{"compound": "Rh3Zn2Al", "space_group": "Cmmm", "method": "r2SCAN", "ρ_calc [g/cm3]": 9.76, "decomposition energy ΔEd (compound minus competing phases) [meV/atom]": 2, "E_coh [eV per atom]": 4.53, "D(EF) [per eV per atom]": 0.33}
{"compound": "Ni2RhIr2", "space_group": "Immm", "method": "r2SCAN", "median-to-maximum ratio of the plasma frequencies along the three principal axes": 0.84, "solar absorptance of a flat surface [%]": 23, "daylight transmittance at a film thickness of 10 nm [%]": 11, "localised surface plasmon Q factor (−ε1/ε2) for 633 nm light": 0.67, "optical reflectance for 633 nm light [%]": 76, "reflectivity difference ΔR between polarisations at λ = 633 nm [points]": 2}